Computed values

With HISS + transition-state theory with r2SCAN prefactors, we obtain for interstitial H in amorphous In-Ga oxide (In:Ga = 3:1) (180-atom sample no. 8) (remark: a learned potential made the glass; the activation energy is too high, to judge by measurements) an E_a of defect diffusion in charge state +1, 100–400 °C of 1.59 eV and a log₁₀(D₀ / cm² s⁻¹) for charge state +1, 100–400 °C of -1.4.
With HSE06 + transition-state theory with r2SCAN prefactors, we obtain for H_i in a-In-Ga-O (In:Ga = 1:2) (mean over samples) (remark: a learned potential made the glass; the activation energy is too high, to judge by measurements) an E_a of defect diffusion in charge state +1, 100–400 °C of 1.34 eV.